crystal  space group  system  experiment  method  remark  result
Na₅Sn₂Bi  P4/mmm  -  -  r²SCAN+rVV10  -  modulus of rigidity (G) 12 GPa; Young modulus 30 GPa
Ca₂Mg(CO₃)₃  Pnma  -  -  r²SCAN  -  density 2.66 g/cc; E_coh 5.93 eV/atom
BeP₂  P2₁/c  -  BeP2 (phase not stated): density = 2.49 g/cm³  r²SCAN  -  density 2.42 g/cc; decomposition energy ΔE_d (compound minus competing phases) -213 meV atom⁻¹; E_coh 3.92 eV/atom
Cs₂Li₂HfO₄  P4₂/mcm  -  -  HSE  -  theoretical band gap 5.38 eV
Tc₇C  R3̄  spin-orbit: if heavy  -  anisotropic Eliashberg theory in r²SCAN  -  r2SCAN superconducting critical temperature from the anisotropic Eliashberg equations with any spin–orbit coupling (SOC) correction applied 22.0 K
Ti₁₀O₁₃N₃  Cmcm  -  -  r²SCAN, from the optical spectrum  -  ħω_p (Drude) 1.82 eV
ZnCo2O4  Fd-3m  -  -  r²SCAN  -  enthalpy of formation -1.50 eV/atom
Ba₂SiO₄  I4̄3d  -  -  r²SCAN0  -  theoretical band gap 5.13 eV
NaCuO  Cmme  -  -  r²SCAN  -  net magnetization 0.00 Bohr magnetons per atom
K₃AgAl₄O₈  P2₁/c  -  -  Boltzmann equation in r²SCAN+rVV10  -  proportion of κ_lat due to interband phonon tunnelling at room temperature (r2SCAN with vdW interactions) 49 %; r2SCAN+vdW average phonon linewidth-to-frequency ratio at room temperature 3.4 %
Al6Sb4Te3  Imm2  -  -  r²SCAN+rVV10, from the elastic constants  -  v_L (polycrystal) 3.91 km/s; polycrystalline shear wave velocity v_s 2.25 km/s; θ_D from the elastic constants C_ij 231 K
Na₂InAlGe₄ (100)  Cc  -  -  r²SCAN+rVV10  may be polar  surface formation energy 0.85 J/m2
InSi₂P  Pnnm  -  -  r²SCAN+rVV10  -  enthalpy of formation -0.12 eV/atom
NaBiSe₂  I4₁/amd  -  -  r²SCAN+rVV10  -  volume per atom 25.9 Å^3/atom
zinc-blende AlN  -  -  -  RPA on RPBE's orbitals, for r²SCAN's lowest face  -  RPA surface energy 2.52 J/m2
Sc2O3  C2/m  -  Sc2O3 (cubic, Ia-3): band gap = 6.0 eV  DD-r²SCANH  -  theoretical band gap 6.53 eV